Computed values

Calculations on an O vacancy with added 2 H near the interface of orthorhombic Hf0.5Zr0.5O2(100) on amorphous SiO2 (d = 0.7 Å from interface 1, in the o-Hf$_{0.5}$Zr$_{0.5}$O$_{2}$ region) with r2SCAN (remark: one site in one model; shallow levels aren't counted; the passivant doesn't stay bonded at the defect; its depth differs with its charge) yield a stable charge state (E$_{F}$ at VBM of orthorhombic Hf$_{0.5}$Zr$_{0.5}$O$_{2}$) of 4 e and a favored charge state at E$_{F}$ = E$_{C}$ of orthorhombic Hf$_{0.5}$Zr$_{0.5}$O$_{2}$ of 0.00 e.

Calculations on a missing oxygen atom near the interface of o-Hf$_{0.5}$Zr$_{0.5}$O$_{2}$(100) on a-Al$_{2}$O$_{3}$ (mixed Al/Hf/Zr coordination (2/1/1), 0.0 Å inside a-Al$_{2}$O$_{3}$ from interface 1) with r2SCAN (remark: one site in one model; shallow levels aren't counted; a lower structure may be missing) yield a stable charge state (E$_{F}$ at VBM of orthorhombic Hf$_{0.5}$Zr$_{0.5}$O$_{2}$) of 2 e and a favored charge state at E$_{F}$ = E$_{C}$ of orthorhombic Hf$_{0.5}$Zr$_{0.5}$O$_{2}$ of 0.00 e.